DFT results

Mo<sub>2</sub>OHCl<sub>5</sub> in Pm / HSE06+D3 / site magnetic moment (max.): 1.50 μ_B / net magnetization: 0.00 T
Rh<sub>6</sub>RuB<sub>3</sub> in P6<sub>3</sub>mc, no spin / r²SCAN / theoretical density: 10.80 g/cm^3 / cohesive energy per atom: 5.99 eV/atom / electronic DOS g(E<sub>F</sub>): 1.09 per eV per atom